First-principles data

harmonic transition-state theory on RPBE//rev-vdW-DF2 predicts that the decomposition of chemisorbed or physisorbed SiF$_3$ to surface-bound SiF$_2$ and F on Si/Ti-terminated Ti$_5$Si$_3$(0001) (remark: the program warned about an electronic state) has a log10 of the forward rate constant in s⁻¹ (200 °C) of 3.0, a log10 of the forward rate constant in s⁻¹ (300 °C) of 4.9, a log10 of the forward rate constant in s⁻¹ (400 °C) of 6.1 and a log10 of the backward rate constant in s⁻¹ (300 °C, per site at unit coverages) of 0.4.

harmonic transition-state theory on rev-vdW-DF2 gives HCHO* dissociation to CH$_2$* + O* on (CH$_3$)$_3$CN/Mo(110) with 2.9 (CH$_3$)$_3$CN species/nm² (periodic surface cell of 1.75 square nanometres) (remark: this method missed its lab check on clean surfaces' barriers; any barrier to entering the layer is left out) a log10 of the reaction probability per collision from the gas (300 °C, if the layer doesn't block it) of 0.0.

r2SCAN gives O on S's site next to O on S's site in 2H-MoS2 (space group P63/mmc) (2H polytype, at the measured lattice, charge 0, D3h symmetry, atom: the other of the defect's two O, with 3 Mo and 1 O as neighbours) an on-site force constant (stiffest axis, with all other atoms held) of 19.4 eV/Å², an on-site force constant (middle axis, with all other atoms held) of 12.0 eV/Å² and an on-site force constant (softest axis, with all other atoms held) of 12.0 eV/Å².

r²SCAN+rVV10 predicts that BaTiO$_3$ perovskite with 2 Nd on Ba sites and 1 barium vacancy per 8 f.u. (most stable configuration found, fully relaxed, P4mm symmetry, pseudocubic a ≤ b ≤ c) (remark: not checked against measurements; the cell is polar, so this may be a frozen ferroelectric's response; includes local shifts around the defects) has an ionic polarization from formal charges of 22.6 μC/cm².